Calculated properties

formula & space group & case & functional & remark & result \\
\hline
AgGaO$_4$Zn$_2$ & #121 & - & r2SCAN meta-GGA & - & rms displacement at 298 K (O, c) 0.101 Å; rms displacement at 298 K (O, perpendicular to c) 0.093 Å \\
InPt$_2$SbZr$_2$ & #122 & - & HSE06 + spin-orbit coupling & - & undoped Seebeck coefficient (a, 600 K) -30 μV/K; undoped Seebeck coefficient (a, 900 K) -103 μV/K; undoped Seebeck coefficient (c, 600 K) -191 μV/K; undoped Seebeck coefficient (c, 900 K) -200 μV/K \\
Ca$_5$Ge$_2$N$_6$ & #15 & - & r2SCAN meta-GGA & - & static dielectric constant 20.6 \\
Rb2LiVCl6 & C2/m & - & HSE06 hybrid DFT & - & electronic permittivity 2.90; refractive index 1.70; birefringence 0.011; reflectance below the gap 0.068; electronic polarisability 23.3 Å³ per formula unit \\
Cs$_3$F$_7$Si & #127 & - & r2SCAN meta-GGA & - & isochoric specific heat at 298 K 0.409 J/(g K) \\
Sr2AlNbO6 & Fm-3m & at 300 K & r2SCAN meta-GGA & - & median free path (heat carriers) 6.5 nm; median speed (heat carriers) 3.7 km/s; median lifetime (heat carriers) 1.9 ps \\
AlInS$_3$ & #36 & - & r2SCAN meta-GGA & signs depend on the cell's orientation & second-harmonic coefficient (d33) 9.61 pm/V; second-harmonic coefficient (d31) -2.25 pm/V; second-harmonic coefficient (d32) -0.50 pm/V \\
AsMgPSn & #9 & at T = 600 K & r2SCAN+rVV10 & - & median free path (heat carriers) 89 nm; median speed (heat carriers) 2.4 km/s; median lifetime (heat carriers) 35 ps \\
AlGeP & #156 & - & HSE06 + spin-orbit coupling & - & undoped Seebeck coefficient with scattering by density of states (600 K) 509 μV/K; undoped Seebeck coefficient with scattering by density of states (900 K) 287 μV/K \\
Au$_2$F$_8$Sr & #82 & - & r2SCAN meta-GGA & - & mean phonon frequency (Sr) 121 cm-1; mean phonon frequency (Au) 144 cm-1; mean phonon frequency (F) 309 cm-1 \\
B$_6$Ba$_2$CaO$_{12}$ & #167 & p-type conduction & HSE06 + spin-orbit coupling & - & highest power factor over relaxation time (300 K) 16 ×10¹⁰ W/(m K² s); highest power factor over relaxation time (600 K) 18 ×10¹⁰ W/(m K² s); highest power factor over relaxation time (900 K) 17 ×10¹⁰ W/(m K² s) \\
AlB2-type zirconium diboride & - & at T = 300 K & r2SCAN meta-GGA & - & median free path (heat carriers) 280 nm; median speed (heat carriers) 5.3 km/s; median lifetime (heat carriers) 48 ps \\